Calculated properties

1. beryllium selenide (BeSe) (F$\bar{4}$3m), under [111] uniaxial tensile stress: PBEsol (remark: the same calculation in r2SCAN missed its lab check) theoretical tensile strength, taken at the first true-stress peak 14.0 GPa
2. aluminium antimonide (AlSb) (F$\bar{4}$3m), under [110] uniaxial tensile stress: HSE06 on r2SCAN geometries (remark: the same calculation in r2SCAN missed its lab check; a rough estimate, from a coarse k-mesh) estimated ideal tensile strength σ$_{ideal}$ at the r2SCAN peak-stress strain 11.3 GPa
3. zirconium(IV) oxide (ZrO$_{2}$) (Pca2$_{1}$), polar orthorhombic structure with a > c > b, pulled along [001], all other stress components relaxed to zero: PBEsol (remark: the same calculation in r2SCAN missed its lab check; the functionals may not fail in the same way) theoretical tensile strength, taken at the first true-stress peak 21.4 GPa
4. indium monoarsenide (InAs) (F$\bar{4}$3m), under [210] uniaxial tensile stress: r²SCAN (remark: this method missed its lab check) theoretical tensile strength, taken at the first true-stress peak 10.1 GPa, ideal strength to Young's modulus ratio 0.155